Compound & Space group & Case & Functional & Mean nearest-neighbour (NN) spacing [Å] & Distance between the top and bottom atomic planes of the slab [Å] & Minimum atomic pair distance r_min [Å] \\
\hline
In3P2Sb & Imm2 & (100) surface, 8.6 Å film & PBEsol & 2.571 & 7.422 & 2.514 \\